With r²SCAN, we obtain for Sc<sub>2</sub>ZrGe<sub>3</sub> (Cmcm, No. 63) a volume of 18.9 Å^3/atom.

Calculations on ordered AlSb<sub>0.5</sub>P<sub>0.5</sub> (I-42d, No. 122) with r²SCAN yield a static dielectric constant for point-charge screening of 10.9.

With r²SCAN, we obtain for Pb<sub>2</sub>SiO<sub>5</sub> (C2/c, No. 15) a magnetization M of 0.00 μB/atom.

Calculations on SiOS<sub>3</sub> (P3<sub>1</sub>, No. 144) with r2SCAN+rVV10 yield a theoretical density of 2.00 g cm⁻³, an energy above the convex hull of competing phases of 164 meV/atom and a cohesive energy of 4.36 eV atom⁻¹.